Calculated properties

Crystal, System, Method, Remark, Transition level above valence band of Si (+2/0) [eV]
regular Si-Si bond with added 2 F near the interface of SiO2 on Si(001) (model 2), 1.9 Å into the Si from interface 1, r2SCAN, one site in one model; one charge is only metastable; the same calculation in HSE06 missed its lab check, -1.22